First-principles data

formula; space group; case; functional; approximate Ti share of the projected DOS at the Fermi level [%]; approximate Si share of the projected DOS at the Fermi level [%]
pentatitanium trisilicide; P63/mcm; disorder due to antisite defects, long-range atomic order 0.76, ordered limit 1, random limit 0; r²SCAN on PBEsol geometries; 97; 3